Computed values

According to hybrid DFT (HSE06), monoclinic Ba₆S₂SeTe₃ (space group No. 12) has a calculated electronic band gap of 2.35 eV.
According to DFT (r2SCAN), hexagonal PtSiY (space group No. 187) has an ε2^inter(3 eV) of 3.5 and an ε2^inter(5 eV) of 9.0.
At the DFT (r2SCAN) level, orthorhombic Ag₂Ca₇Pt₂ (space group No. 44) shows a Ca 3d PDOS at EF (states/eV/Ca atom) of 0.38, a Pt 5d PDOS at EF (states/eV/Pt atom) of 0.081 and an Ag 4d PDOS at EF (states/eV/Ag atom) of 0.020.
According to DFT (r2SCAN), orthorhombic BiNi₂Te (space group No. 57) has a reflectance at a wavelength of 450 nm of 48 %, a reflectance at a wavelength of 550 nm of 54 %, a reflectance at a wavelength of 633 nm of 66 % and a reflectance at a wavelength of 650 nm of 67 %.
At the r²SCAN+rVV10 level, triclinic C₁₆H₂₀Cl₂NiO₁₀ (space group No. 2) shows a calculated electronic band gap of 3.38 eV.
According to r²SCAN+rVV10 shifted to the HSE06 gap, orthorhombic AgCsK₂S₂ (space group No. 58) has a real part of the refractive index for E ∥ a at 589 nm of 2.14, a refractive index n along [010] at λ = 589 nm of 2.01 and a real part of the refractive index for E ∥ c at 589 nm of 1.95.
According to DFT (r2SCAN), CsIn(HPO4)2 (space group P-1) has a formation energy of -2.11 eV per atom.
At the r²SCAN+U level, trigonal Ba₂MnO₆Pt (space group No. 164) shows a basal-plane hole effective mass of 5.6 m₀ and a mh* along c of 1.8 m₀.
At the r²SCAN+rVV10 shifted to the HSE06 gap level, CsRb2SbCl6 (space group R3) shows a refractive index n (λ → ∞) of 1.73, a high-frequency dielectric constant of 3.01, a refractive index at 589 nm of 1.78, a birefringence in the long-wavelength limit of 0.022, an optical birefringence at 589 nm of 0.025 and an Abbe number (νd) of 20.
According to r²SCAN+rVV10, trigonal Cl₉Cs₃Mg₂Pu (space group No. 164) has a formation energy of -2.33 eV per atom.
At the DFT (r2SCAN) level, monoclinic CoDy₂Si₂ (space group No. 12) shows a net moment of the non-4f electrons of 0.00 μB per formula unit.
According to DFT (r2SCAN), tetragonal AsHf₄Ir (space group No. 124) has an ε2^inter(0.5 eV) of 83, an ε2^inter(0.75 eV) of 46, an ε2^inter(1 eV) of 31, an ε2^inter(1.25 eV) of 32, an ε2^inter(1.5 eV) of 28 and an ε2^inter(2 eV) of 17.